Simulation summary

BiAg2AsO6 [C2, No. 5], -1.2% strain applied along the [100] axis; GGA-PBEsol (remark: without LO-TO splitting); top zone-centre optical mode: 608 cm^-1